Simulation summary

orthorhombic ordered MoS0.5Te1.5 (space group Pmn21, orthorhombic) was studied in evGW0@r²SCAN, where its calculated energy band gap equals 0.96 eV. Within hybrid DFT (HSE06), the (11-20) facet of rhombohedral YHfP2 (space group R-3m, rhombohedral) (thickness t = 7.6 Å) is found to have a calculated energy band gap of 0.00 eV. tetragonal YNiP2 (space group I-4m2, tetragonal) was studied in OFR2, where its calculated energy band gap equals 0.00 eV. Within HSEsol, HfTaS2Se2 (space group Cm) is found to have a calculated energy band gap of 0.00 eV.